DFT results

Q: What does r2SCAN give for O_N–B_Si in β-Si₃N₄ (P6₃/m) (N site type: 3 × Si at mean 1.74 Å, spin polarization 1 μB at q = -1 and 0 μB at q = -2, metastable minimum used for q = -1) (remark: one charge is never the lowest (negative U); the pair isn't bound at some charges)?
A: The mass-weighted displacement ΔQ between the charge states (-1/-2) is 2.06 amu^½ Å and the largest displacement of an atom between the charge states (-1/-2) is 0.21 Å.

Task: estimate the r2SCAN result for Cr_Zn in wurtzite ZnO (P6₃mc) (N↑ − N↓ equivalent to 2 μB at q = +2 and 3 μB at q = +1).
Answer: mass-weighted displacement ΔQ between the charge states (+2/+1) 2.28 amu^½ Å and largest displacement of an atom between the charge states (+2/+1) 0.19 Å

Task: estimate the DD-r²SCAN result for V_As–B_Ga in zinc-blende GaAs (total magnetic moment 1 μB for q = 0 and 0 μB for q = -1, metastable configuration at q = 0) (remark: the same atoms are lower as another defect; the pair isn't bound at some charges).
Answer: mass-weighted displacement ΔQ between the charge states (0/-1) 8.45 amu^½ Å and largest displacement of an atom between the charge states (0/-1) 0.74 Å

Q: What does HSE06 give for a Ga vacancy near the interface of pseudomorphic In0.5Ga0.5As on InP(001) (8.1 Å into the In0.5Ga0.5As from interface 1, at a site bonded to 4 As) (remark: one site in one model; one charge is only metastable; the defect moves or rebonds away from this site; a broken-symmetry spin state; this method missed its lab check; includes rebonding)?
A: The mass-weighted displacement ΔQ between the charge states (0/-1) is 21.7 amu^½ Å.

Task: estimate the r2SCAN result for V_Zr–V_O in HfZrO₄ (hafnium zirconium oxide) (Pc) (1Hf+2Zr-coordinated O site (mean 2.11 Å), net spin polarization 1 μB in the -1 charge state and 0 μB in the -2 charge state) (remark: one charge is never the lowest (negative U)).
Answer: mass-weighted displacement ΔQ between the charge states (-1/-2) 3.19 amu^½ Å and largest displacement of an atom between the charge states (-1/-2) 0.31 Å

Q: What does HISS give for Ge_Si–B_Si in low quartz (SiO₂) (N↑ − N↓ equivalent to 1 μB at q = 0 and 0 μB at q = -1)?
A: The mass-weighted displacement ΔQ between the charge states (0/-1) is 4.48 amu^½ Å and the largest displacement of an atom between the charge states (0/-1) is 0.60 Å.

Task: estimate the r2SCAN result for F on O's site in cubic Sc2O3 (Ia-3) (net spin 0 μB at charge +1 and 1 μB at charge 0).
Answer: mass-weighted displacement ΔQ between the charge states (+1/0) 2.02 amu^½ Å and largest displacement of an atom between the charge states (+1/0) 0.17 Å

Task: estimate the r2SCAN result for As on N's site next to F on N's site in wurtzite GaN (P63mc) (net spin 1 μB at charge +1 and 0 μB at charge 0) (remark: one charge is never the lowest (negative U)).
Answer: mass-weighted displacement ΔQ between the charge states (+1/0) 3.08 amu^½ Å and largest displacement of an atom between the charge states (+1/0) 0.29 Å

Q: What does DD-r²SCAN give for V_O–Y_Al in alpha-Al₂O₃ (total magnetic moment 0 μB for q = +2 and 1 μB for q = +1, metastable configuration at q = +2)?
A: The mass-weighted displacement ΔQ between the charge states (+2/+1) is 1.65 amu^½ Å and the largest displacement of an atom between the charge states (+2/+1) is 0.18 Å.

Q: What does DD-r²SCAN give for Cu_Ti in tetragonal SrTiO₃ (I4/mcm) (N↑ − N↓ equivalent to 0 μB at q = +1 and 1 μB at q = 0) (remark: depends on the cell's size; may include a distortion of the host itself)?
A: The mass-weighted displacement ΔQ between the charge states (+1/0) is 2.69 amu^½ Å and the largest displacement of an atom between the charge states (+1/0) is 0.16 Å.

Q: What does HSE06 give for interstitial O near the a-HfO₂/a-InGaZn₄O₇ interface (z = 4.0 Å into a-InGaZn₄O₇ (z = 0 at interface 2), nearest bonded atoms 1 O at q = +2 and 4 Zn at q = -2) (remark: one site in one model; not converged with the cell's size; this method missed its lab check; includes rebonding)?
A: The mass-weighted displacement ΔQ between the charge states (+1/0) is 19.2 amu^½ Å.

Q: What does DD-r²SCAN give for V_Ge–S_Ge in diamond-cubic Ge (N↑ − N↓ equivalent to 0 μB at q = 0 and 1 μB at q = -1) (remark: the spin is unsure; depends on the cell's size)?
A: The mass-weighted displacement ΔQ between the charge states (0/-1) is 1.84 amu^½ Å and the largest displacement of an atom between the charge states (0/-1) is 0.08 Å.

Q: What does HSE06 give for an O-vacancy defect close to the Al₂O₃-on-InP(001) interface (InP termination: In) (5.8 Å into the amorphous Al2O3 from interface 1, the upper cation-terminated (001) face of InP against Al2O3, at a site bonded to 3 Al) (remark: one site in one model; one charge is only metastable; this method missed its lab check; includes rebonding)?
A: The mass-weighted displacement ΔQ between the charge states (+1/0) is 12.1 amu^½ Å.

Q: What does HSE06 give for Hg_Ti in rutile TiO₂ (total magnetic moment 0 μB for q = 0 and 1 μB for q = -1, metastable configuration at q = 0) (remark: one charge is never the lowest (negative U); depends on the cell's size)?
A: The mass-weighted displacement ΔQ between the charge states (0/-1) is 1.75 amu^½ Å and the largest displacement of an atom between the charge states (0/-1) is 0.13 Å.

Q: What does HISS give for V_Ga–S_O in beta-Ga₂O₃ (C2/m) (mean bond lengths 1.84 Å to the 4 O neighbours of the Ga site and 1.87 Å to the 3 Ga neighbours of the O site, net magnetization 0 μB at charge +1 and 1 μB at charge 0) (remark: one charge is never the lowest (negative U); the same atoms are lower as another defect; it has rearranged away from the named sites)?
A: The mass-weighted displacement ΔQ between the charge states (+1/0) is 4.24 amu^½ Å and the largest displacement of an atom between the charge states (+1/0) is 0.58 Å.

Q: What does HSE06 give for Si on Hf's site near the interface of amorphous HfO2 on amorphous In3GaZn2O8 (0.2 Å into the amorphous In3GaZn2O8 from interface 1, at a site bonded to 6 O) (remark: one site in one model; the glass itself may hold the carrier; includes a wider rearrangement of the stack; involves a charge at which the stack's own anions bond to each other; not converged with the cell's size; this method missed its lab check; includes rebonding)?
A: The mass-weighted displacement ΔQ between the charge states (+2/0) is 21.3 amu^½ Å.